Calculated properties

Within r2SCAN + SOC, Rb₂MnTe₂ (space group Ibam) is found to have an orbital moments (spins along a, Mn) of 0.033 μB and an orbital moments (spins along b, Mn) of 0.032 μB. TiCoSn (space group Pnma) was studied in r2SCAN + SOC, where its magnetic anisotropy constant equals 0.22 MJ/m³ and its magnetic anisotropy energy equals 0.070 meV per magnetic atom. Ba₂LaAg₅S₆ (space group C2/m) was studied in GW (G0W0@r2SCAN), where its calculated band gap equals 2.67 eV. A Fe-on-Hf substitution (FeHf) in Ba₂HfTiO₆ (space group P4mm) was studied in r2SCAN with HSE06 band edges, where its classical barrier to nonradiative capture (electron capture at charge 0) equals 0.30 eV and its emission peak if radiative (electron capture at charge 0) equals 1.28 eV. HfZr2Au (space group P4mm) was studied in DFT (r2SCAN), where its quadrupole coupling size (Au) equals 277 MHz and its highest NQR line (Au) equals 139 MHz. Cs₈I₄Br₃ (space group C2/m) was studied in r2SCAN+rVV10, where its magnetic moment equals 0.00 μB per atom. Nb2CrFe (space group P4/mmm) was studied in r2SCAN + SOC, where its orbital moments (spins along a, Nb) equals -0.014 μB, its orbital moments (spins along a, Cr) equals 0.006 μB and its orbital moments (spins along a, Fe) equals 0.043 μB. Within r2SCAN+rVV10 with HSE06 band edges, In (001) [I4/mmm] on top of Bi₄Ge₃O₁₂ (100) [I4̄3d] (remark: this method failed a lab check: a barrier's change between two metals on one substrate) is found to have an electron barrier of 1.37 eV. Within r2SCAN with HSE06 band edges, a Cl-on-O substitution (ClO) in CaC₂O₄ (space group Pmna) (site 4h at 0 0.47 0.18, in the growth that favours it most) is found to have a formation energy with Fermi level at valence band top (charge +1) of -0.54 eV. Y₃NbCo₈ (space group R3m) was studied in r2SCAN + SOC, where its magnetic anisotropy constant equals 0.079 MJ/m³, its magnetic anisotropy energy equals 0.011 meV per magnetic atom, its magnetic anisotropy field equals 0.41 T, its magnetic hardness parameter equals 0.64 and its bound on the energy product equals 48 kJ/m³. Within r2SCAN with HSE06 band edges, an O vacancy defect (VO) in SrLaMgTaO₆ (space group Pc) (site 2a at 0.0 0.48 0.79) is found to have a transition level below conduction band (-1/-2) of 0.13 eV. Within DFT (r2SCAN), the 197Au Mössbauer spectrum of PdAu₂Bi (space group P4/mmm) is found to have a quadrupole splitting (Au) of -1.56 mm/s, a field gradient Vzz (Au) of -14.7 ×10²¹ V/m² and a field gradient's asymmetry (Au) of 0.00. Ba₃AlO₅ (space group I4/mcm) was studied in hybrid DFT (HSE06), where its sizes of the largest moments within atomic spheres (O) equals 0.84 μB. The 197Au Mössbauer spectrum of FeAuBr5 (space group C2/c) was studied in r2SCAN+rVV10, where its quadrupole splitting (Au) equals 1.33 mm/s, its field gradient Vzz (Au) equals 10.9 ×10²¹ V/m² and its field gradient's asymmetry (Au) equals 0.98. Within r2SCAN + SOC, MnNi4 (space group Immm) is found to have an orbital moments (spins along b, Mn) of 0.014 μB and an orbital moments (spins along a, Mn) of 0.018 μB. AuGeP₂ (space group I4̄2d) was studied in DFT (r2SCAN), where its field gradient Vzz (Au) equals 8.04 ×10²¹ V/m², its field gradient's asymmetry (Au) equals 0.00, its quadrupole coupling size (Au) equals 106 MHz and its highest NQR line (Au) equals 53.2 MHz. Within DFT (r2SCAN), CaGa2Sb2O7 (space group R32) is found to have a rms displacement along one axis at 298 K (Ca) of 0.097 Å, a rms displacement along one axis at 298 K (Ga) of 0.095 Å, a rms displacement along one axis at 298 K (Sb) of 0.096 Å and a rms displacement along one axis at 298 K (O) of 0.134 Å. Within r2SCAN with HSE06 band edges, Hf on Sc's site in KSc2F7 (space group Cmmm) (in the growth that favours it most) (remark: further charges may be stable) is found to have a formation energy with Fermi level in mid gap of -2.39 eV. FePd₄Zn₃ (space group P4/mmm) was studied in r2SCAN + SOC, where its magnetic anisotropy constant equals -0.41 MJ/m³ and its magnetic anisotropy energy equals -0.29 meV per magnetic atom. Within r2SCAN + SOC, MnIr₂ (space group Pnma) is found to have a magnetic anisotropy constant of 10.4 MJ/m³ and a magnetic anisotropy energy of 2.7 meV per magnetic atom. RaSr3Mn4O12 (space group P-6m2) was studied in DFT (r2SCAN), where its Neel temperature equals 191 K, its mean field temperature equals 326 K, its magnon bandwidth equals 60 meV and its fastest magnon speed equals 16 km/s. Within DFT (r2SCAN), TbAuSn (space group P6₃mc) is found to have a field gradient Vzz (Au) of 3.77 ×10²¹ V/m², a field gradient's asymmetry (Au) of 0.00, a quadrupole coupling size (Au) of 49.9 MHz and a highest NQR line (Au) of 24.9 MHz. La₂Co₂O₃Se₂ (space group I4/mmm) was studied in r2SCAN shifted to the HSE06 gap, where its refractive index at 589 nm (across c) equals 2.42 and its refractive index at 589 nm (along c) equals 2.31. CaAg₂NpBr₈ (space group P2/m) was studied in r2SCAN+rVV10, where its volume equals 30.6 Å³ per atom.